In₃Al₃N₂As₄ (space group #156), neutral indium monovacancy (V(In)) (next to 4 As), 36-atom cell, from the pure elements
functional: PET-OMAD-S (machine-learned potential)
formation energy: 1.29 eV

TaNbW₂Co₁₂ (space group #25), neutral cobalt monovacancy (V(Co)) (site 2 of 8), 32-atom cell, from the pure elements
functional: PET-OMat-S (machine-learned potential)
formation energy: 2.00 eV

CuFeCo₄Se₈ (space group #119), neutral selenium monovacancy (V(Se)) (next to 3 Co and 1 Cu), 28-atom cell, from the pure elements
functional: r2SCAN+rVV10
remark: not the ground state; doubtful: it includes the strain energy of another functional's geometry
formation energy: 2.69 eV

SrMg₄AgZn₂ (space group #166), neutral zinc self-interstitial (Znᵢ), 32-atom cell, from the pure elements
functional: BLYP
remark: doubtful: it includes the strain energy of another functional's geometry
formation energy: -0.63 eV

Ba₂Pd₆SiP (space group #166), neutral antisite silicon on the palladium sublattice (Si(Pd)), 30-atom cell, from the pure elements
functional: r2SCAN
formation energy: 1.06 eV

CdSnZn₂O₄ (space group #6), neutral antisite zinc on the tin sublattice (Zn(Sn)), 32-atom cell, from the pure elements
functional: r2SCAN+D3(BJ)-ATM
remark: doubtful: a label or description may not fit the structure that was computed
formation energy: 0.61 eV

Ga₂AlB₂As₅ (space group #160), neutral arsenic monovacancy (V(As)) (next to 4 B), 30-atom cell, from the pure elements
functional: PBEsol
remark: doubtful
formation energy: 4.08 eV

TaMoIr₂ (space group #123), neutral tantalum monovacancy (V(Ta)), 32-atom cell, from the pure elements
functional: r2SCAN+SOC
formation energy: 4.46 eV

YSc₆InN₈ (space group #160), neutral nitrogen monovacancy (V(N)) (site 1 of 8), 48-atom cell, from the pure elements
functional: PBEsol
formation energy: 3.28 eV

rock-salt ScN (space group #225), neutral scandium monovacancy (V(Sc)), 32-atom cell, Sc-rich
functional: PBEsol
formation energy: 9.64 eV

Ir₃PtAl₄ (space group #123), neutral platinum monovacancy (V(Pt)), 32-atom cell, from the pure elements
functional: LDA
remark: doubtful: it includes the strain energy of another functional's geometry
formation energy: 2.03 eV

K₂YScTe₄ (space group #10), neutral potassium monovacancy (V(K)) (site 2 of 2), 32-atom cell, from the pure elements
functional: r2SCAN
remark: doubtful
formation energy: 2.79 eV

Mg₂Au₄CuSn (space group #166), neutral magnesium monovacancy (V(Mg)), 32-atom cell, from the pure elements
functional: r2SCAN+SOC
formation energy: 0.81 eV

Zn3GeSb4 (space group I-42m), neutral Ge-on-Zn antisite (site 1 of 2), 32-atom cell, from the pure elements
functional: SCAN+rVV10
remark: doubtful: it includes the strain energy of another functional's geometry
formation energy: -0.37 eV

Cs₂RbK₂CuSb₂ (space group #166), neutral rubidium monovacancy (V(Rb)), 32-atom cell, from the pure elements
functional: r2SCAN
formation energy: 0.94 eV

PtAg15 (space group P-6m2), neutral Ag vacancy (site 2 of 5), 32-atom cell, Pt-rich
functional: PET-OMat-S (machine-learned potential)
formation energy: 0.60 eV

AlBN₂ (space group #160), neutral antisite boron on the aluminum sublattice (B(Al)), 52-atom cell, from the pure elements
functional: LDA
remark: doubtful: it includes the strain energy of another functional's geometry
formation energy: -0.02 eV

CaRhCoP₂ (space group #119), neutral antisite rhodium on the cobalt sublattice (Rh(Co)), 25-atom cell, from the pure elements
functional: r2SCAN+rVV10
remark: doubtful: it includes the strain energy of another functional's geometry
formation energy: -0.70 eV

SrPd2GeP (space group I4mm), neutral Ge vacancy, 25-atom cell, from the pure elements
functional: r2SCAN
formation energy: 1.08 eV

InGa6As4Sb3 (space group P1), neutral Sb-on-As antisite (site 1 of 4), 28-atom cell, from the pure elements
functional: PBEsol
formation energy: 0.39 eV

GaAl₅P₆ (space group #146), neutral aluminum monovacancy (V(Al)) (site 2 of 3), 48-atom cell, from the pure elements
functional: HSE06
formation energy: 5.65 eV

BeGaAlSe₄ (space group #82), neutral beryllium monovacancy (V(Be)), 56-atom cell, from the pure elements
functional: HSE06
formation energy: 3.26 eV

Ba2Sr2Cu (space group P4/mmm), neutral Sr interstitial, 30-atom cell, from the pure elements
functional: HSE06
remark: doubtful: it includes the strain energy of another functional's geometry
formation energy: 0.76 eV

PtPd₂Ag₃ (space group #164), neutral antisite silver on the platinum sublattice (Ag(Pt)), 36-atom cell, from the pure elements
functional: WC
remark: doubtful: it includes the strain energy of another functional's geometry
formation energy: -0.29 eV